Computed values

Si(100)-(2×1):H,OH (one OH and one H per dimer, every OH on the same side of the row) after substituting Cl for 3.4 OH per nm², removal of one surface atom as SiCl2(g), simulation cell with a 1.18 nm² cross-section parallel to the surface; RPBE//r²SCAN+rVV10 (remark: not checked against measurements; an upper bound); lowest-energy removal cost among the sites examined, any ligands taken off the surface 4.29 eV